Simulation summary

At the r2SCAN+U level, Ca₂MnPoO₆ (P2₁/m) shows a net magnetic moment μ of 0.0 μ_B/atom.